Calculated properties

a mean-field microkinetic model on RPBE//rev-vdW-DF2 (worse than guessing on published processes) predicts that thermal ALD of Cu on Cu(111) from [Cu(iPr-amd)]2, then N2H4 (doses: 10 Pa for 2 s then 100 Pa for 10 s, with 5 s purges, iPr-amd: N,N'-diisopropylacetamidinate) (remark: this model missed its lab check; the precursor already loosens a ligand as it lands; the model has no sink for the precursor's carbon, so any that stays limits growth; no growth of Cu; that may be false, as this functional puts deposition too far uphill) has a net Cu growth per cycle (100 °C) of 0.00 atoms/nm², a net Cu growth per cycle (200 °C) of 0.00 atoms/nm², a net Cu growth per cycle (300 °C) of 0.00 atoms/nm² and a net Cu growth per cycle (400 °C) of 0.00 atoms/nm².
a mean-field microkinetic model on r2SCAN+rVV10//rev-vdW-DF2 (worse than guessing on published processes) gives thermal ALD of CuAl2 on Al-terminated θ-CuAl2(001) from [Cu(iPr-amd)]2, then Al(CH3)3, then H2 (doses: 10 Pa for 2 s then 100 Pa for 10 s then 100 Pa for 10 s, with 5 s purges, iPr-amd: N,N'-diisopropylacetamidinate) (remark: this model missed its lab check; the precursor already loosens a ligand as it lands; the model has no sink for the precursor's carbon, so any that stays limits growth; saturation is unsure, as dense layers rebuild the surface; the cycles deposit an excess of the co-reactant's metal, with solid AlN favoured; the co-reactant alone keeps depositing its own metal; not yet steady) a net Cu growth per cycle (400 °C) of 0.0070 atoms/nm².